With DFT-r2SCAN, we obtain for the bcc Ta(110) / L12 Al3Sc(111) junction (from bottom to top, interface supercell of 23:6 surface cells, strain no more than 1.9%, close-packed rows 9° off those of the crystal before) (remark: this method missed its lab check; an idealized interface) a work of adhesion (between the lower Ta and the upper Al3Sc) of 3.23 J/m².
Calculations on the etch step (*N)2SiF2 + H2O(g) → (*N)SiF2(OH) + *NH (H2O breaking the Si-N back bond; once the site has reacted with 1 HF; the site also has a dative bond to *NH2) on β-Si3N4(0001) with a mixed termination of 6.0 OH nm⁻² and 6.0 NH nm⁻² (cell area 1.50 nm²) with r2SCAN+rVV10 (remark: not checked against measurements; the surface is metastable, as it has a lower form) yield an adsorption energy before reaction (negative if bound) of -0.85 eV and a reaction energy (from the separated reactants to the product) of -0.11 eV.
With DFT-r2SCAN, we obtain for O diffusion along the coincidence interface of Cu(111) with N-terminated TiN(111) (matched at 4:3 surface cells, rotated by 30°, TiN strained by -2.4% and -2.4%) (remark: this method missed its lab check; an idealized interface) a migration barrier of the interstitial O (along [-101]) of 0.53 eV and a migration barrier of the interstitial O (along [1-21]) of 0.53 eV.
With rev-vdW-DF2//r2SCAN+rVV10, we obtain for the reaction Si(nPr)Cl3 → SiC3H7Cl2* + Cl* (Si(nPr)Cl3 = trichloro(propyl)silane) on bare TiN(100) slab (surface cell area 1.16 nm²) (remark: not checked against measurements) a reaction energy (from the separated reactants to the adsorbed products) of -2.23 eV.
Calculations on the Ni(acac)2/purge/Al(C2H5)3/purge sequence for thermal NiAl ALD on the Al/Ni-terminated NiAl(110) substrate (doses: 10 Pa for 2 s then 100 Pa for 10 s, with 5 s purges, acac: acetylacetonate) with a mean-field microkinetic model on RPBE//rev-vdW-DF2 (worse than guessing on published processes) (remark: this model missed its lab check; the model has no sink for the precursor's carbon, so any that stays limits growth; no growth of NiAl; that may be false, as this functional puts deposition too far uphill) yield a net Al growth per cycle (100 °C) of 0.00 atoms/nm², a net Ni growth per cycle (100 °C) of 0.00 atoms/nm², a net Al growth per cycle (200 °C) of 0.00 atoms/nm², a net Ni growth per cycle (200 °C) of 0.00 atoms/nm², a net Al growth per cycle (300 °C) of 0.00 atoms/nm² and a net Ni growth per cycle (300 °C) of 0.00 atoms/nm².
Calculations on a free-standing (011) film of 4 cation layers cut from polar orthorhombic (Pca21) HfO2 (polar axis c, with 1 × (F⁻ added on the positive face and O replaced by F on the negative face) per 37 Å² cell) with HSE06 on r2SCAN+rVV10 geometries (remark: not checked against measurements; the k-mesh can miss a band edge) yield an ionisation energy (polarization's positive face) of 9.11 eV, an ionisation energy (polarization's negative face) of 7.11 eV, an electron affinity (polarization's positive face) of 3.56 eV, an electron affinity (polarization's negative face) of 1.57 eV and a computed band gap (counting any surface states) of 5.5 eV.
With r2SCAN + spin-orbit coupling, we obtain for AlB2-type TaB2 in P6/mmm (r2SCAN structure) a product ρλ of resistivity and mean free path (constant mean free path, along a) of 6.11 ×10⁻¹⁶ Ω m², a product ρλ of resistivity and mean free path (constant mean free path, along c) of 5.62 ×10⁻¹⁶ Ω m² and a product ρλ of resistivity and mean free path (constant mean free path, from the conductivity's mean over directions) of 5.94 ×10⁻¹⁶ Ω m².
With DFT-r2SCAN, we obtain for an O atom (bonded to 2 In and 2 Zn; 2.77 Å from the defect) at interstitial H (charge +1; as a hydroxyl; nearest metals Zn at 2.5 Å, Zn at 2.7 Å, Ga at 2.8 Å, In at 2.8 Å and In at 2.9 Å) in amorphous In-Ga-Zn oxide (In:Ga:Zn = 2:2:1) (remark: not checked against measurements; a learned potential made the glass; without the cell's charged background, about 0.2 eV higher per unit of positive charge; with the core hole its sign may differ) an initial-state O 1s binding-energy shift (relative to its element's mean in the defect-free film) of -0.06 eV and an initial-state O 1s binding-energy shift (relative to the same atom without the defect) of 0.07 eV.
With DFT-r2SCAN, we obtain for an O atom (neighbours Zn at 2.02 Å (which has 4 O), Zn at 2.11 Å (3 O), In at 2.21 Å (5 O), In at 2.29 Å (5 O); 2.33 Å from the defect) at an O vacancy (charge +1; the missing O was bonded to 1 In and 3 Zn; nearest metals Zn at 1.7 Å, Zn at 2.3 Å, Zn at 2.4 Å, In at 2.6 Å and Zn at 3.3 Å) in amorphous ternary oxide containing indium and zinc in a mole ratio of 1 to 5 (remark: not checked against measurements; a learned potential made the glass; this form is never the stable one in HSE06) an isotropic ¹⁷O hyperfine coupling of -84.0 MHz, a principal ¹⁷O hyperfine value (smallest in size) of -67.0 MHz, a principal ¹⁷O hyperfine value (middle in size) of -68.0 MHz and a principal ¹⁷O hyperfine value (largest in size) of -117 MHz.
Calculations on CH3CH* + O* -> CH3C* + OH* on Ru (10-15) with harmonic transition-state theory on optB88-vdW//rev-vdW-DF2 (remark: the same calculation in rev-vdW-DF2 missed its lab check on barriers) yield a log10 of the forward rate constant in s⁻¹ (200 °C, per site at unit coverages) of -2.0, a log10 of the forward rate constant in s⁻¹ (300 °C, per site at unit coverages) of 0.6, a log10 of the forward rate constant in s⁻¹ (400 °C, per site at unit coverages) of 2.4 and a log10 of the backward rate constant in s⁻¹ (300 °C, per site at unit coverages) of -0.4.
Calculations on NiCuSb2 in P-3m1, trigonal (Fuchs–Sondheimer p = 0, no grain-boundary scattering, averaged over orientations) with PBEsol + a Boltzmann size-effect model (remark: not checked against measurements; its bulk resistivity comes from a calculation that missed its lab check) yield a square-wire resistivity at 295 K (5 nm wide) of 31.9 μΩ cm, a square-wire resistivity at 295 K (10 nm wide) of 20.4 μΩ cm, a square-wire resistivity at 295 K (20 nm wide) of 14.5 μΩ cm and a square-wire resistivity at 295 K (50 nm wide) of 11.0 μΩ cm.
Calculations on the reaction GeCl2(g) + Cl* → GeCl3* (insertion in a surface bond) at a surface Ge atom next to Ge on Cl-covered Si(001)-2×1 (2.36 nm² supercell) with rev-vdW-DF2//r2SCAN+rVV10 (remark: not checked against measurements) yield an activation barrier (from the adsorbed state) of 0.64 eV, a transition-state energy (relative to the separated reactants) of 0.30 eV, a reverse barrier of 0.67 eV and an overall barrier (largest rise from any state to a later one) of 0.64 eV.